Simulation summary

| Formula | Space group | Functional | Elastic constant C11 [GPa] | Elastic constant C12 [GPa] | Elastic constant C44 [GPa] |
|---|---|---|---|---|---|
| LiRhPdBi | F-43m, cubic | PET-OMAD-S (machine-learned potential) | 87.92 | 130.1 | 48.00 |